Simulation summary

GaN, Be–vacancy defect pair (BeGa–VGa), charge -2, spin 1, about C1 symmetry, nucleus: Ga with 4 N at 1.92 to 1.95 Å, 3.94 Å from the atom with the most spin
functional: PBEsol on HSE06 geometries
remark: the isotropic part lacks core polarization
Fermi contact term for ⁶⁹Ga: -38.2 MHz
dipolar hyperfine coupling T(⁶⁹Ga) (A∥ = A_iso + 2T): 1.52 MHz

β-Ga2O3 [C2/m, monoclinic], As at the Ga position (AsGa), charge +1, spin 1/2, on the Ga site with 4 O at a mean 1.84 Å, about Cs symmetry, nucleus: Ga with 6 O at 1.93 to 2.07 Å, 3.35 Å from the atom with the most spin, mean of 2 alike
functional: HSE06
remark: this charge is never the stable one; the isotropic part lacks core polarization
Fermi contact term for ⁶⁹Ga: 36.6 MHz
dipolar hyperfine coupling T(⁶⁹Ga) (A∥ = A_iso + 2T): 2.75 MHz

GaAs, Ga–vacancy defect pair (GaAs–VAs), charge 0, spin 1/2, about C1 symmetry, nucleus: Ga with 4 Ga at 2.41 to 2.58 Å, part of the defect and with the most spin
functional: DD-PBE0 on HSE06 geometries
remark: the isotropic part lacks core polarization
Fermi contact term for ⁶⁹Ga: -36.2 MHz
dipolar hyperfine coupling T(⁶⁹Ga) (A∥ = A_iso + 2T): 66.0 MHz